| Formula | System | Theory | Remark | Result |
|---|---|---|---|---|
| baddeleyite-type HfO2 | Al substitutional on Hf adjacent to an In substitutional on Hf, charge -1, spin 1/2, about C1 symmetry, nucleus: Hf with 7 O at 2.03 to 2.28 Å, 3.68 Å from the atom with the most spin | DD-PBE0 on HSE06 geometries | this charge is never the stable one | net spin on the atom (in its Voronoi cell) 0.001 electrons |
| periclase (MgO) | Pt substitutional on Mg, charge +1, spin 1/2, about D4h symmetry, nucleus: Pt with 6 O at 2.06 to 2.26 Å, part of the defect and with the most spin | HSE06 | - | net spin on the atom (in its Voronoi cell) 0.612 electrons; net s spin on the atom (in its PAW sphere) 0.009 electrons; net d spin on the atom (in its PAW sphere) 0.606 electrons |